Simulation summary

PET-OMat-S (machine-learned potential) predicts that CuTiZr (space group I4mm) has a min. optical phonon freq. at Γ (imag. as negative) of 144.0 cm⁻¹.

PBEsol predicts that GaNb$_{2}$Sb$_{3}$ (space group P-4m2) has a min. optical phonon freq. at Γ (imag. as negative) of 91.77 cm⁻¹.

LC-ωPBE predicts that ZnCd$_{3}$S$_{3}$Te (space group R3m) has a min. optical phonon freq. at Γ (imag. as negative) of 54.26 cm⁻¹.

LDA gives CdGe$_{2}$Br$_{6}$ (space group C2/m) a min. optical phonon freq. at Γ (imag. as negative) of 35.08 cm⁻¹.